* plasma-free ALD of Ni metal on Ni(111) by successive pulses of Ni(CO)4, NH3 and H2, doses: 10 Pa for 2 s then 100 Pa for 10 s then 100 Pa for 10 s, with 5 s purges: a mean-field microkinetic model on r2SCAN+rVV10//rev-vdW-DF2 (worse than guessing on published processes) (remark: this model missed its lab check; the model has no sink for the precursor's carbon, so any that stays limits growth; unlimited, CVD-like growth from an endless supply of gas, with solid C favoured) net Ni growth per cycle at 100 °C 1.3 atoms/nm², net Ni growth per cycle at 200 °C 870 atoms/nm², net Ni growth per cycle at 300 °C 64000 atoms/nm²
* cubic BAs, Si_B-H_i associate, most favourable atomic arrangement for each defect charge: DD-r2SCAN (remark: not checked against measurements) lowest principal elastic dipole moment at charge 0 (positive sign: defect expands the lattice) 8.7 eV, median of the three elastic dipole tensor eigenvalues for the defect with charge 0 (positive when the crystal tends to expand) 17.4 eV, largest principal value of the elastic dipole tensor in charge state 0 (positive for lattice expansion) 17.4 eV
* V_O–2H complex near the a-SiO2/β-Ga2O3(-201) interface, β-Ga2O3, 1.0 Å from interface 1: r²SCAN (remark: one site in one model; the passivant doesn't stay bonded at the defect; a nearby site is lower; a lower state of another sort isn't counted; includes a wider rearrangement of the stack; its depth differs with its charge; the same calculation in HSE06 missed its lab check) ε(+4/+2) − E_VBM(β-Ga2O3) 1.05 eV
* hydroxylated rutile SnO2(110), with 4.7 terminal OH and 4.7 bridging OH per nm², reaction O-H* + O-GaEt2* → (O)2GaEt* + C2H6 (later ligand exchange; following O-H* + GaEt3 → O-GaEt2* + C2H6; the grafted Ga is bonded to one O and one OH of the surface), 1.29 nm² cell: r2SCAN+rVV10 (remark: not checked against measurements; other bonds change too; sensitive to the slab's thickness) net reaction energy to the desorbed, separated products 0.65 eV, energy change of reaction up to the adsorbed products 0.53 eV, desorption energy of the gas-phase product 0.12 eV